Calculated properties

When tetragonal InAg6Al [#123] is calculated with r²SCAN (remark: doubtful), the refractive index at 589 nm is 1.034.
We ran r2SCAN+D4 on hexagonal CaSb [#194] (remark: doubtful) and found that its refractive index at 589 nm is 2.244 and its absorption index k at 589 nm is 0.774.
We ran r²SCAN on orthorhombic AgAsSe [#62] (remark: doubtful) and found that its refractive index at 589 nm is 3.410.
When tetragonal ZnPbSe2 [#123] is calculated with PBEsol (remark: doubtful), the refractive index at 589 nm is 3.189.
We ran r²SCAN on monoclinic Au5Sn [#12] (remark: doubtful) and found that its refractive index at 589 nm is 1.494.
When triclinic Ca4GeTe3S2 [#1] is calculated with PBEsol (remark: doubtful: two programs disagree under PBEsol), the refractive index at 589 nm is 3.518.
We ran PBEsol on tetragonal WFe3Si2 [#123] (remark: doubtful: two programs disagree under PBEsol) and found that its refractive index at 589 nm is 3.966, its absorption index k at 589 nm is 3.181 and its absorption index k at 193 nm is 2.080.
We ran r²SCAN on trigonal Ca6SbP5 [#157] (remark: doubtful) and found that its refractive index at 589 nm is 3.965 and its absorption index k at 589 nm is 0.558.
When tetragonal V6CrRu [#123] is calculated with r²SCAN (remark: doubtful: two programs disagree under PBEsol), the refractive index at 589 nm is 3.896, the absorption index k at 589 nm is 4.102, the refractive index at 193 nm is 0.742 and the absorption index k at 193 nm is 2.514.
When Nb5Ru [Cmmm] is calculated with r²SCAN (remark: doubtful: two programs disagree under PBEsol), the refractive index at 589 nm is 3.320.
When cubic NiAg7Au4In4 [#215] is calculated with PBEsol (remark: doubtful), the refractive index at 589 nm is 1.659 and the refractive index at 193 nm is 1.197.
When monoclinic Se2O [#5] is calculated with M06-2X (remark: doubtful), the refractive index at 589 nm is 2.694.
When cubic Cd2Si [#225] is calculated with r²SCAN (remark: doubtful), the refractive index at 589 nm is 3.928 and the refractive index at 193 nm is 0.564.
When a neutral Ga interstitial in Hf2In4Ga [P4/mbm] (28-atom cell) is calculated with r²SCAN (remark: doubtful), the refractive index at 589 nm is 3.783.
We ran PBEsol on LaCo2Pt2Si [Cmmm] and found that its refractive index at 589 nm is 2.695, its refractive index at 193 nm is 1.744 and its absorption index k at 193 nm is 1.683.
When tetragonal WAu4 [#87] is calculated with r²SCAN (remark: doubtful: two programs disagree under PBEsol), the refractive index at 589 nm is 3.655, the refractive index at 193 nm is 1.288 and the absorption index k at 193 nm is 2.099.
When cubic MgCd7Si4 [#215] is calculated with r²SCAN (remark: doubtful), the refractive index at 589 nm is 4.330, the absorption index k at 589 nm is 3.369 and the refractive index at 193 nm is 0.524.
We ran r²SCAN on cubic Mg3Cd5Si4 [#215] (remark: doubtful) and found that its refractive index at 589 nm is 5.370 and its refractive index at 193 nm is 0.512.